Calculated properties

At the r2SCAN+rVV10 level, the etch step (*Si)GeCl3 + HCl(g) → *SiH + GeCl4(g) (HCl breaking the last Ge-Si back bond) on Si(111), with one H on each top Si atom (1.15 nm² cell) shows a Δμ_z per cell (TS − initial surface, z pointing out of the surface) of -0.09 e Å, a Hirshfeld charge at the saddle point on the Si atom taking part in the reaction of 0.06 e, a Hirshfeld charge at the saddle point on the Ge atom taking part in the reaction of 0.36 e, a Hirshfeld charge at the saddle point on the Cl atom taking part in the reaction of -0.15 e, a Hirshfeld charge at the saddle point on the H atom taking part in the reaction of -0.01 e and a shift in the out-of-plane dipole per cell relative to the pre-step surface (positive toward vacuum, after reaction and loss of any volatile product) of 0.42 e Å.